r²SCAN+rVV10 run on Fm-3m Au(111) on P63/mmc Ti2AlN(0001) finished: work of separation = 4.90 J/m², shortest distance across = 2.76 Å, contact potential = 0.268 eV
r²SCAN+rVV10 run on Ge(111)/V₂O₅(001) finished: work of separation = 1.21 J/m², shortest distance across = 1.85 Å, interface dipole = -2.52 eV
r²SCAN+rVV10 run on P42/mnm TiO2(101) on P212121 BaGeO3(001), fit 2 finished: work of separation = 1.19 J/m², shortest distance across = 2.03 Å
r²SCAN+rVV10 run on R-3m PdCoO2(0001) on Fm-3m Yb(111) finished: work of separation = 5.49 J/m², shortest distance across = 2.12 Å
r²SCAN+rVV10 with HSE06 band edges run on GaAs(110)/Bi₂Al₄O₉(010) finished: valence offset (film less substrate) = 2.59 eV, conduction offset (film less substrate) = 0.0360 eV
r²SCAN run on Ti8Ga4N [P63/mmc] finished: density = 5.48 g/cm³, energy above competing phases = 232 meV/atom, cohesive energy = 4.66 eV/atom, states at Fermi level = 0.69 per eV per atom
r²SCAN+rVV10 run on Ta₂C(0001)/hexagonal GaN(101̄0) (remark: this method failed a lab check: work of separation) finished: work of separation = 3.88 J/m²
r²SCAN+rVV10 run on V₂AlC(0001)/hexagonal BN(0001) (remark: this method failed a lab check: work of separation) finished: work of separation = 0.931 J/m²
r²SCAN with HSE06 band edges run on film of Sc₅Si₃ on Si(001) finished: electron barrier = 0.170 eV, hole barrier = 0.949 eV
r²SCAN+rVV10 run on Pm-3m HoRh(110) on Fm-3m Rb2O(110), fit 2 (remark: this method failed a lab check: work of separation) finished: work of separation = 1.59 J/m²
r²SCAN+rVV10 run on Ru(0001)/ScPO₄(100) interface finished: spacing = 2.05 Å
r²SCAN+rVV10 with HSE06 band edges run on Mg₂GeO₄(110)/MgAl₂O₄(110) finished: valence offset (film less substrate) = -0.319 eV, conduction offset (film less substrate) = -2.34 eV
r²SCAN+rVV10 with HSE06 band edges run on LaOF(101)/Nd₂O₂Se(0001) (remark: 4f levels left out) finished: valence offset (film less substrate) = -1.83 eV, conduction offset (film less substrate) = 1.58 eV
r²SCAN run on a-SiO₂/a-HfO₂ heterostructure with a ternary oxide interlayer of 75 cation% Be and 25 cation% Ta (remark: a learned potential made the glass) finished: added thickness = 1.65 Å, energy per cation from its crystalline oxide = 0.479 eV
PBEsol run on W₄V₄Ti₃ScB₈C₄ [Amm2] finished: formation energy = -0.74 eV per atom
r²SCAN+rVV10 run on P63mc BeO(11-20) on R-3m KErTe2(10-14) finished: work of separation = 0.371 J/m², shortest distance across = 2.81 Å, interface dipole = -0.120 eV
r²SCAN+rVV10 with HSE06 band edges run on PbF₂(111)/cubic HfO₂(111) finished: valence offset (film less substrate) = -0.534 eV, conduction offset (film less substrate) = -0.538 eV
r²SCAN+rVV10 with HSE06 band edges run on Bi₂TeO₆(111) covered by Ti(0001) (remark: this method failed a lab check: a barrier's change between two metals on one substrate) finished: electron barrier = 0.0765 eV, hole barrier = 2.89 eV
r²SCAN+rVV10 run on TbN(100)/hexagonal CdS(112̄0) finished: work of separation = 0.750 J/m², shortest distance across = 2.36 Å, interface dipole = -1.96 eV
r²SCAN+rVV10 run on BaMoO₃(100)/MoP₂(111) finished: work of separation = 1.91 J/m², shortest distance across = 2.06 Å, contact potential = -1.83 eV
r²SCAN run on WO3 [P21/c] finished: magnetic moment = 0.00 μB per atom
r²SCAN+rVV10 with HSE06 band edges run on MgO(100) covered by LuMg(100) (remark: this method failed a lab check: a barrier's change between two metals on one substrate) finished: electron barrier = 1.49 eV, hole barrier = 5.20 eV
r²SCAN+rVV10 run on Cu(111)/TeO₂(101) interface (remark: this method failed a lab check: a work of adhesion's change between two substrates) finished: work of separation = 0.780 J/m², work of adhesion (at most twice the metal's surface energy) = 0.780 J/m², contact angle = 125 degrees
r²SCAN run on titanium dioxide(B) [C2/m] finished: bulk modulus = 199 GPa; vs experiment: TiO2 (rutile, P42/mnm): bulk modulus 222 GPa (298 K)
r²SCAN+rVV10 with HSE06 band edges run on 1L-PtTe₂/1L-PtSeTe (remark: this method failed a lab check: barrier for holes) finished: hole barrier from the lower sheet into the upper = -0.292 eV
r²SCAN+rVV10 run on Co₂MnGe(110)/BaZrO₃(110) (remark: this method failed a lab check: work of separation) finished: work of separation = 1.50 J/m²
r²SCAN+rVV10 with HSE06 band edges run on CaF₂(111)/SrTiO₃(100), coincidence cell 3 finished: valence offset (film less substrate) = -2.89 eV, conduction offset (film less substrate) = 3.27 eV
r²SCAN+rVV10 run on ZrTe(112̄0)/TaTe₂(201̄) finished: work of separation = 1.17 J/m², shortest distance across = 3.02 Å, contact potential = -1.23 eV
r²SCAN+rVV10 run on HfS₂(0001)/MoSe₂(0001) finished: work of separation = 0.275 J/m², shortest distance across = 3.42 Å, interface dipole = 0.0537 eV
r²SCAN+rVV10 run on RhTe(101̄1)/AlN(101̄0) (remark: this method failed a lab check: work of separation) finished: work of separation = 1.03 J/m²
r²SCAN+rVV10 with HSE06 band edges run on Fm-3m CaSe(100) on P-4m2 AlInP2(100) [zincblende (110)], fit 2 finished: valence offset (film less substrate) = -0.593 eV, conduction offset (film less substrate) = 0.0667 eV
r²SCAN+rVV10 run on rhombohedral CuAlO₂(011̄2)/SiC(110) [F4̄3m] finished: work of separation = 2.00 J/m², shortest distance across = 1.68 Å, interface dipole = -0.789 eV